Calculated properties

## Ba2Rh in P-3m1, neutral C interstitial, 36-atom cell, Ba-rich
PBEsol results
E_f: 0.23 eV

## ZrSe2Br2 in C2/m, no. 12, neutral interstitial Se, 30-atom supercell, referenced to the pure elements
r2SCAN+D3(BJ) results
E_f: 1.06 eV

## Si8Ge5Sn3 in P3m1, neutral Ge vacancy (site 5 of 5), 64-atom cell, from the pure elements
vdW-DF-C09 results
remark: doubtful: it includes the strain energy of another functional's geometry
E_f: 1.80 eV

## Pd9Mg2Ca in P4/mmm, no. 123, neutral Pd vacancy (site 2 of 4), 24-atom supercell, referenced to the pure elements
MACE-MPA-0 (machine-learned potential) results
E_f: 1.21 eV

## WC-type ZrSe in P-6m2, neutral O interstitial, 54-atom cell, Se-rich
LDA results
remark: doubtful: it includes the strain energy of another functional's geometry
E_f: -4.57 eV

## Li3NbO4 in Pmn21, neutral Li-on-Nb antisite, 32-atom cell, from the pure elements
PBEsol results
E_f: 12.76 eV

## Al7Ag4Ca3 in P-1, no. 2, neutral interstitial O atom, 28-atom supercell, referenced to the pure elements
PBEsol results
E_f: -3.70 eV

## 6H-Ta2SrBa3O9, neutral Ba vacancy (12-fold site), 30-atom supercell, referenced to the pure elements
PBEsol results
E_f: 8.94 eV

## Pt3Nb2S6Se4 in P3m1, no. 156, neutral Pt-on-S antisite (site 3 of 6), 45-atom supercell, referenced to the pure elements
rVV10 results
E_f: 1.07 eV

## ordered GaAs0.125Sb0.875 in P2, no. 3, neutral Sb-on-Ga antisite (site 2 of 4), 32-atom supercell, referenced to the pure elements
mBEEF results
remark: doubtful: it includes the strain energy of another functional's geometry
E_f: 1.92 eV

## LaMg4Ca3 in P4/mmm, no. 123, neutral interstitial Ca, 32-atom supercell, referenced to the pure elements
r²SCAN results
E_f: 2.10 eV

## Y3MoC3 in Cmcm, neutral Y vacancy (site 2 of 2), 28-atom cell, from the pure elements
r²SCAN results
E_f: 5.09 eV

## Cu2RuO5 in C2/m, no. 12, neutral Cu vacancy (5-fold site), 32-atom supercell, referenced to the pure elements
r2SCAN+SOC results
remark: doubtful: it includes the strain energy of another functional's geometry
E_f: 1.57 eV

## Ca3TaNb3N8 in R-3m, neutral Ca vacancy, 30-atom cell, from the pure elements
PBEsol results
E_f: 3.27 eV

## TaRhCuGa in F-43m, neutral Ta-on-Ga antisite, 32-atom cell, from the pure elements
PBEsol results
E_f: 1.82 eV

## ordered Zr0.5Ti0.5CuSi2 in P4mm, no. 99, neutral interstitial Si, 32-atom supercell, referenced to the pure elements
HSE06 results
remark: doubtful: it includes the strain energy of another functional's geometry
E_f: 0.89 eV

## Hg4SSe2Te in I-42m, neutral Hg-on-Se antisite, 32-atom cell, from the pure elements
vdW-DF3-opt1 results
remark: doubtful: it includes the strain energy of another functional's geometry
E_f: 1.61 eV

## ordered Ga0.25Al0.75As in R3m, no. 160, neutral As vacancy (site 2 of 4), 32-atom supercell under -2% (0001) biaxial strain ({111} of the parent cubic lattice), pure-element chemical potentials
LAK results
remark: doubtful: it includes the strain energy of another functional's geometry
E_f: 4.23 eV

## Ga2SrB2O7 in Cmcm, no. 63, neutral O vacancy (site 1 of 4), 48-atom supercell, referenced to the pure elements
MS1 results
remark: doubtful: it includes the strain energy of another functional's geometry
E_f: 5.19 eV

## Ga6NP5 in C222, neutral Cu interstitial, 24-atom cell, from the pure elements
MACE-MPA-0 (machine-learned potential) results
E_f: 1.31 eV

## FrIBrCl in R3m, no. 160, neutral interstitial Cl, 32-atom supercell, referenced to the pure elements
r2SCAN+D4 results
E_f: 0.85 eV

## ordered In0.5Al0.5N in P3m1, no. 156, neutral N vacancy (next to 3 Al and 1 In), 36-atom supercell, referenced to the pure elements
PET-OMat-S (machine-learned potential) results
E_f: 3.04 eV

## LaCaSe2 in P4/mmm, no. 123, neutral Ca-on-La antisite, 32-atom supercell, referenced to the pure elements
PBEsol results
E_f: -0.08 eV

## Ti3SrBa2O9 in Cmm2, no. 35, neutral O vacancy (site 4 of 4), 30-atom supercell, referenced to the pure elements
MACE-MPA-0 (machine-learned potential) results
E_f: 5.03 eV

## ordered Cd0.5Hg0.125Zn0.375Se in Cm, no. 8, neutral Cd-on-Zn antisite (site 1 of 3), 32-atom supercell, referenced to the pure elements
HSE06 results
remark: doubtful: it includes the strain energy of another functional's geometry
E_f: 0.23 eV

## IrSr5Ba4 in I4/mmm, no. 139, neutral Sr vacancy (14-fold site), 30-atom supercell, referenced to the pure elements
PBEsol results
E_f: 1.08 eV

## Ga2BN3 in Imm2, no. 44, neutral Ga-on-N antisite (next to 1 B), 30-atom supercell, referenced to the pure elements
PBEsol results
E_f: 6.98 eV

## Au6NiMg in P4/mmm, no. 123, neutral Au-on-Ni antisite, 32-atom supercell, referenced to the pure elements
GAM results
remark: doubtful: it includes the strain energy of another functional's geometry
E_f: 0.03 eV

## B1 silver monobromide, neutral interstitial Cu atom, Br-rich limit, 32-atom supercell
r2SCAN+D4 results
remark: doubtful: it includes the strain energy of another functional's geometry
E_f: 1.88 eV

## Ba3MnNb2O9 in P-3m1, neutral Nb vacancy, 30-atom cell, from the pure elements
r²SCAN results
remark: doubtful
E_f: 8.87 eV

## Al6PAs5 in P-4m2, no. 115, neutral Al vacancy (site 2 of 3), 48-atom supercell, referenced to the pure elements
HSE06 results
remark: doubtful: it includes the strain energy of another functional's geometry
E_f: 4.12 eV

## In5PtBa in P4/mmm, no. 123, neutral Ba vacancy, 28-atom supercell, referenced to the pure elements
PBEsol results
E_f: 2.28 eV